Ga<sub>2</sub>Al<sub>3</sub>Sb<sub>2</sub>As<sub>3</sub> (space group Cm) | PET-OMat-S (machine-learned potential) | bulk modulus: 56 GPa